[r2SCAN] InIrSc (space group No. 189): Re εr at 633 nm wavelength = 9.6, ε″(633 nm) = 15
[r2SCAN] TaNb2Mo3 (space group P4/mmm): colour parameter L* = 78, CIELAB a* (+ red, − green) = 3, CIE 1976 b* coordinate = -1, CIE 1976 a,b chroma = 4
[r2SCAN] CoPt4 (space group I4/m): relative change in magnetic moment per unit volumetric strain, (dM/M)/(dV/V) = 0.46, hydrostatic bulk modulus = 241 GPa
[r2SCAN] Cu4SSe3 (space group No. 31): formation enthalpy = -0.20 eV per atom
[r²SCAN+U] InPu2Br6 (space group P-31m): mean Bader charge on indium atoms = 0.79 e, mean Bader charge on plutonium atoms = 1.75 e, mean Bader charge on bromine atoms = -0.71 e
[r2SCAN] ErHg2 (space group No. 191): elastic constant C11 = 151 GPa, elastic constant C12 = 74.1 GPa, elastic constant C13 = 44.1 GPa, elastic constant C33 = 98.0 GPa, elastic constant C44 = 27.5 GPa
[r2SCAN] LiPa8S17 (space group No. 12): net magnetic moment μ = 0.27 Bohr magnetons per atom
[r²SCAN+U] F6K2RbU (space group No. 146): average volume per atom = 21.5 Å^3/atom
[r2SCAN] O8P2ScSr (space group No. 12): elastic constant C46 = 1.1 GPa
[r2SCAN] BaIr2Sn2 (space group I4/mmm): ρλ product along the least favorable axis = 12.9 ×10⁻¹⁶ Ω m²
[r2SCAN] Mo2Nb2V (space group No. 166): ρλ product along the least favorable axis = 9.04 ×10⁻¹⁶ Ω m²
[r²SCAN+U] NaLi3CoTeO6 (space group C2): ∂Eg/∂p = 18.0 meV/GPa, theoretical dE_g/d ln V = -1.68 eV, theoretical derivative of the smallest direct gap with respect to ln V = -1.78 eV, relative change in magnetic moment per unit volumetric strain, (dM/M)/(dV/V) = -0.02, hydrostatic bulk modulus = 93.3 GPa
[r2SCAN] AgHf3Ru2 (space group No. 123): hafnium 5d density of states at the Fermi energy per eV per hafnium atom = 0.52, ruthenium 4d density of states at the Fermi energy per eV per ruthenium atom = 0.19, silver 4d density of states at the Fermi energy per eV per silver atom = 0.079
[r²SCAN+rVV10 shifted to the HSE06 gap] C28H22Cd3O20P4 (space group No. 2): lowest photon energy with direct absorption coefficient α_dir ≥ 1 μm⁻¹ = 4.49 eV, theoretical absorption onset relative to the band gap = 0.00 eV, lowest photon energy with direct absorption coefficient α_dir ≥ 10 μm⁻¹ = 4.59 eV, optical absorption coefficient for vertical transitions at a wavelength of 589 nm = 0.00 per μm, theoretical maximum power conversion efficiency of a 0.5 μm thick solar cell from direct absorption = 0.0 %
[r²SCAN shifted to the HSE06 gap] CaAg2CuF6 (space group P21/c): lowest photon energy with direct absorption coefficient α_dir ≥ 1 μm⁻¹ = 4.13 eV, theoretical absorption onset relative to the band gap = 0.16 eV, lowest photon energy with direct absorption coefficient α_dir ≥ 10 μm⁻¹ = 7.37 eV, optical absorption coefficient for vertical transitions at a wavelength of 589 nm = 0.00 per μm, theoretical maximum power conversion efficiency of a 0.5 μm thick solar cell from direct absorption = 0.0 %
[r²SCAN+rVV10] CdH10N4O8S2 (space group No. 2): Cd 4d PDOS per atom integrated over occupied states = 10, cadmium 4d band centre (filled states only, valence band top at zero) = -6.03 eV, N 2p PDOS per atom integrated over occupied states = 3.8, nitrogen 2p band centre (filled states only, valence band top at zero) = -6.39 eV, H 1s PDOS per atom integrated over occupied states = 0.4, hydrogen 1s band centre (filled states only, valence band top at zero) = -7.15 eV